| compound | symmetry | system | functional | remark | result |
|---|---|---|---|---|---|
| GaSb | F-43m | S on Sb's site at the Ga core of the 30° Shockley partial, Burgers vector 1/6⟨112⟩, line along ⟨110⟩, glide plane (111), core structure: glide set, with its core atoms paired along the line, one defect per 17.3 Å of line | r2SCAN | this method missed its lab check in Si; includes the potential of a charged line, which depends on the cell | Eb to the dislocation (q = +1, Eb > 0 attractive) 0.47 eV |
| Si (silicon) | Fd3̄m | interstitial He at the perfect 60° dislocation, Burgers vector 1/2⟨110⟩, line along ⟨110⟩, glide plane (111), core structure: glide set, with a 5/7 ring and its core atoms paired along the line, one defect per 15.4 Å of line | HSE06 on r2SCAN geometries | the same calculation in r2SCAN missed its lab check | Eb to the dislocation (q = 0, Eb > 0 attractive) 0.76 eV |
| SiC | P63mc | S on C's site at the Si core of the Frank partial of vacancy type, 4H polytype, Burgers vector 1/4[0001], line along ⟨11-20⟩, fault plane (0001), lowest core structure found, one defect per 12.3 Å of line | HSE06 on r2SCAN geometries | the same calculation in r2SCAN missed its lab check in Si | Eb to the dislocation (q = +2, Eb > 0 attractive) 1.78 eV; Eb to the dislocation (q = 0, Eb > 0 attractive) 3.63 eV |
| InP | F-43m | Ge on In's site at the In core of the 90° Shockley partial, Burgers vector 1/6⟨112⟩, line along ⟨110⟩, glide plane (111), core structure: glide set, with the double-period reconstruction, one defect per 16.7 Å of line | HSE06 on r2SCAN geometries | the same calculation in r2SCAN missed its lab check in Si; includes the potential of a charged line, which depends on the cell | defect–dislocation interaction energy, attraction counted as positive, Fermi energy 0.82 eV above the valence band edge 0.93 eV; defect–dislocation interaction energy, attraction counted as positive, Fermi energy 1.35 eV above the valence band edge 0.93 eV |
| AlAs (aluminum arsenide) | F4̄3m | Cu_Al at the Al core of the 30° Shockley partial dislocation, Burgers vector 1/6⟨112⟩, line along ⟨110⟩, glide plane (111), core structure: glide set, with its core atoms paired along the line, one defect per 16.1 Å of line | r2SCAN | this method missed its lab check in Si | defect–dislocation interaction energy, attraction counted as positive, Fermi energy 0.69 eV above the valence band edge 1.67 eV; defect–dislocation interaction energy, attraction counted as positive, Fermi energy 1.4 eV above the valence band edge 0.48 eV |
| BAs (boron arsenide) | F4̄3m | substitutional Si on the B site at the As-core 30° Shockley partial, Burgers vector 1/6⟨112⟩, line along ⟨110⟩, glide plane (111), core structure: glide set, with its core atoms paired along the line, one defect per 13.5 Å of line | dielectric-dependent r2SCAN hybrid on r2SCAN geometries | the same calculation in r2SCAN missed its lab check in Si; includes the potential of a charged line, which depends on the cell | segregation energy from the bulk (charge state +1) to the dislocation core (charge state -1), Fermi level at mid-gap, sign chosen so that positive means attraction 0.91 eV |
| GaAs (gallium(III) arsenide) | F4̄3m | Si substituting for As at the Ga-core vacancy-type Frank partial dislocation, partial with b = 1/3⟨111⟩ bounding a (111) stacking fault, ξ ∥ ⟨110⟩, lowest-energy core of those found, 1 defect per 16.0 Å of line length | r2SCAN | this method missed its lab check in Si; includes the potential of a charged line, which depends on the cell | defect–dislocation interaction energy, attraction counted as positive, Fermi energy 0.09 eV above the valence band edge 0.29 eV; defect–dislocation interaction energy, attraction counted as positive, Fermi energy 0.85 eV above the valence band edge 0.24 eV |
| AlN | P63mc | interstitial Ni at the threading screw (c-type) dislocation, Burgers vector [0001], line along [0001], lowest core structure found, one defect per 10.0 Å of line | HSE06 on r2SCAN geometries | the same calculation in r2SCAN missed its lab check in Si | segregation energy from the bulk (charge state +1) to the dislocation core (charge state 0), Fermi level at mid-gap, sign chosen so that positive means attraction 5.51 eV; Eb to the dislocation (q = +1, Eb > 0 attractive) 5.08 eV; Eb to the dislocation (q = 0, Eb > 0 attractive) 5.73 eV; Eb to the dislocation (q = -2, Eb > 0 attractive) 9.31 eV |
| Mo (molybdenum) | Im3̄m | Sn replacing Mo at a ⟨100⟩ dislocation of edge character, ⟨100⟩(011) slip system, dislocation line along ⟨011⟩, one defect every 8.9 Å along the dislocation | PBEsol | the same calculation in r2SCAN missed its lab check in other metals | segregation energy to the dislocation, sign chosen so that positive means attraction 1.44 eV |
| Ge | Fd-3m | Fe on Ge's site at the 90° Shockley partial, Burgers vector 1/6⟨112⟩, line along ⟨110⟩, glide plane (111), core structure: glide set, with the double-period reconstruction, one defect per 16.1 Å of line | dielectric-dependent r2SCAN hybrid on r2SCAN geometries | the same calculation in r2SCAN missed its lab check in Si; an electronic state is unsure | Eb to the dislocation (q = -1, Eb > 0 attractive) 0.66 eV |
| Ta (tantalum metal) | Im3̄m | Zr solute substituting for Ta at the 71° mixed dislocation with Burgers vector 1/2⟨111⟩, slip vector 1/2⟨111⟩ on (110), line sense along ⟨111⟩, one defect per 8.5 Å of dislocation length | RPBE on PBEsol geometries | the same calculation in r2SCAN missed its lab check | segregation energy to the dislocation, sign chosen so that positive means attraction 0.52 eV |
| GaP | F-43m | Mg on Ga's site at the Ga core of the Lomer edge dislocation, Burgers vector 1/2⟨110⟩, line along ⟨110⟩, glide plane (001), core structure: 5/7 ring, one defect per 15.4 Å of line | r2SCAN | this method missed its lab check in Si; includes the potential of a charged line, which depends on the cell; the crystal between the cell's cores is strongly sheared | Eb to the dislocation (q = -1, Eb > 0 attractive) 0.49 eV |